With DFT-PBEsol, we obtain for a trigonal AlCuNi(11-20) slab (P3m1) (4.0 Å thin film) an average distance from each atom to its closest neighbor of 2.385 Å, a film thickness t from the outermost nuclear positions of 2.939 Å and a minimum interatomic distance of 2.320 Å.
Calculations on a WC-type CrC(11-20) slab (5.3 Å thin film) with DFT-PBEsol (remark: doubtful) yield an average distance from each atom to its closest neighbor of 1.926 Å, a film thickness t from the outermost nuclear positions of 3.804 Å and a minimum interatomic distance of 1.871 Å.
Calculations on a beta-Ga2O3(001) slab (11.2 Å thin film) with DFT (LDA) yield a γ_surf of 1.44 J m-2.
With PBE+D3(BJ), we obtain for the point defect Sc_V (next to 3 Se and 3 Te) in trigonal V2S2SeTe (P3m1) (12.5% Sc doping) a unit cell dimension a of 3.257 Å, a unit cell dimension c of 12.44 Å, a ⟨d⟩ from the doped site to its 6 NNs of 2.708 Å and a relative change in volume per atom of 2.406 %.